Si3Ge [Imm2], (010) surface, 12.9 Å film, hydrogen-capped | SevenNet-0 (machine-learned potential) | surface energy referenced to the bulk and molecular H₂: 0.009 J m-2
hexagonal diamond Sn, (0001) slab, 11.6 Å film, hydrogen-capped | LDA (remark: doubtful: it includes the strain energy of another functional's geometry) | surface energy referenced to the bulk and molecular H₂: 0.329 J m-2